compound	symmetry	system	method	remark	Sb–C distance to the 4 nearest C neighbors [Å]	longitudinal force constant ΦL(Sb–C) for the 4 C atoms nearest to Sb [eV/Å²]
3C-carborundum	No. 216	substitutional Sb on the Si site (Sb_Si), charge +1	GGA-PBEsol	from a small supercell, whose images affect the defect strongly	2.06	13.6
carbon (C)	No. 227	substitutional Sb (Sb_C), charge +1	GGA-PBEsol	from a small supercell, whose images affect the defect strongly	1.87	36.0